First-principles data

## hexagonal ZrFe6Ge6 (space group P6/mmm, No. 191)
DFT (r2SCAN) results
average frequency weighted by the Zr partial VDOS: 164 cm⁻¹
average frequency weighted by the Fe partial VDOS: 219 cm⁻¹
average frequency weighted by the Ge partial VDOS: 170 cm⁻¹